{"compound": "Mg5SeTe4", "space_group": "I-4", "method": "HSE06@PBE", "computed direct gap Eg,dir [eV]": 3.179}
{"compound": "Zr3Ga3Al2", "space_group": "Pmmm", "method": "PET-OMAD-S (machine-learned potential)", "lowest zone-center optical phonon frequency (negative if imaginary) [1/cm]": 90.52}